DFT results

## bare W(110) slab, surface W atom (bonded to 10 W, and to C and Mo of the adsorbate; level with the adsorbate-free surface's top heavy atom; one of 2 alike) beside the adsorbed product of the step Mo(CO)6 → Mo(CO)5* + CO*, adsorbed at an areal density of 0.88/nm²
r2SCAN ΔSCF on r2SCAN+rVV10 geometries results
remark: its lab check passed, but had no case like this; the product may have lower forms
W 4f7/2 binding energy (referenced to the Fermi level, calibrated to one measured line): 31.34 eV
W 4f7/2 binding energy shift relative to the substrate peak: -0.05 eV
W 4f7/2 initial-state shift vs. the substrate line: 0.06 eV
final-state term of ΔEB(W 4f7/2) relative to the substrate peak: -0.11 eV

## wurtzite GaN co-doped with Li (8.33% of cation sites) and Si (16.7% of cation sites), σ = 0, monodomain, single SQS configuration, Ga36Si8Li4N48
hybrid DFT (HSE06) results
remark: not checked against measurements
elastic tensor component C11: 348 GPa
elastic tensor component C12: 122 GPa
elastic tensor component C13: 90 GPa
elastic tensor component C33: 382 GPa
elastic tensor component C44: 99 GPa